Computed values

1. TlIrO₄ (space group No. 10): vdW-DF3-opt2 maximum magnetic moment on an individual atom 0.46 μB, magnetic polarization J 0.00 T, absolute value of the spin polarization at E_F 0.0 %, energy of the lowest non-ferromagnetic order relative to the ferromagnetic state -18 meV per magnetic atom
2. CaCO₃ (space group No. 2): hybrid DFT (HSE06) calculated E_g 6.82 eV
3. SrAlTcO6 (space group F-43m): DFT (PBEsol) (remark: without LO-TO splitting) highest-frequency Γ mode without LO–TO splitting 875 cm^-1
4. NaLi₄InO₄ (space group No. 59): r2SCAN+rVV10 V/N 11.7 Å^3/atom
5. TcP (space group Pnma): DFT (r2SCAN) mass density 7.91 g/cm^3, signed distance to the hull of all other phases (positive above) -49 meV per atom, energy of cohesion 5.46 eV per atom, D(E_F) 0.69 per eV per atom
6. KNaMg2As2 (space group P4mm): r2SCAN+rVV10 V/N 24.7 Å^3/atom
7. PdPtTe₃ (space group No. 166): r2SCAN, from the optical spectrum plasma frequency ω_p of the free electrons 4.01 eV
8. NiRhH₂ (space group No. 129): DFT (r2SCAN) calculated E_g 0.00 eV